{"formula": "PdZr6Sb2", "sg": "P-62m", "xc": "linear response in PBEsol", "dimensionless e-ph coupling constant": 0.38}
{"formula": "SnInPb2Te4", "sg": "R-3m", "xc": "isotropic Eliashberg theory in PBEsol", "isotropic Migdal–Eliashberg critical temperature [K]": 2.9}
{"formula": "Nb3CP", "sg": "Cmcm", "xc": "r2SCAN", "spectral bandwidth of optical hyperbolicity [eV]": 0.00, "C* (CIE L*C*h)": 1, "CIE L*": 78, "redness (a*)": 0.00, "b*": 1, "lowest of the three principal plasma energies [eV]": 3.49}
{"formula": "MgCsH3", "sg": "Pm-3m", "xc": "r2SCAN", "formation energy [eV per atom]": -0.28}
{"formula": "Sc5RbTe8", "sg": "C2/m", "xc": "r²SCAN+rVV10", "lowest Γ-point optical vibrational wavenumber [cm⁻¹]": 33, "highest Γ-point phonon frequency including LO–TO splitting [cm⁻¹]": 274}
{"formula": "CdNO3Br", "sg": "Pc", "xc": "HSE06+D3", "formation energy [eV per atom]": -0.60}
{"formula": "NiYb", "sg": "Pm-3m", "xc": "r²SCAN+rVV10", "volumetric mass density [g/cm^3]": 10.75, "decomposition energy (negative if stable) [meV atom⁻¹]": 86, "E_coh per atom [eV per atom]": 3.76, "density of states at the Fermi level [per eV per atom]": 2.57}
{"formula": "SnGe2Te3", "sg": "P3m1", "xc": "r²SCAN+rVV10", "cell volume per atom [Å3/atom]": 28.7}
{"formula": "MoNbCsN4", "sg": "P6_3", "case": "temperature: 300", "xc": "Boltzmann equation in PET-OMAD, on a structure that the potential relaxed and DFT didn't", "direction-averaged lattice thermal conductivity at 300 K from the phonon BTE with a machine-learning interatomic potential [W/mK]": 1.65, "lattice contribution to the thermal conductivity at 300 K, maximum over all directions (Boltzmann transport, machine-learnt potential) [W/mK]": 2.37, "Boltzmann-transport lattice thermal conductivity κl along the poorest-conducting direction at 300 K from a machine-learned force field [W/mK]": 1.29, "max-to-min anisotropy ratio of the phonon thermal conductivity at 300 K from BTE calculations with a machine-learned force field": 1.84, "Tr(κL)/3 of the isotope-pure crystal at 300 K from the phonon Boltzmann equation with an ML interatomic potential [W/mK]": 1.68, "phonon ⟨Γ/ω⟩ at 300 K (MLIP, BTE) [%]": 5.9}
{"formula": "MgLi2H4", "sg": "I4/mmm", "xc": "a learned potential, harmonic, on a structure that the potential relaxed and DFT didn't", "MLIP-predicted lowest ω_opt(Γ) (< 0 if imaginary) [cm⁻¹]": 256, "ML-potential frequency of the top Gamma-point phonon excluding the LO shift [cm⁻¹]": 1341, "lowest vibrational wavenumber among modes that double the unit cell (machine-learned force field, negative when imaginary) [cm⁻¹]": 140, "imaginary soft-mode frequency from an ML potential (most negative value, 0 if none) [cm⁻¹]": 0, "maximum phonon frequency (machine-learning potential) [cm⁻¹]": 1500, "average phonon frequency from a machine-learning interatomic potential [cm⁻¹]": 666}
{"formula": "Pd2Ca3H7", "sg": "I4/mmm", "xc": "PBEsol", "volumetric mass density [g/cm^3]": 4.18, "density of states at the Fermi level [per eV per atom]": 0.10}
{"formula": "Tc3Ti", "sg": "P4/mmm", "xc": "r2SCAN", "cell volume per atom [Å3/atom]": 14.5}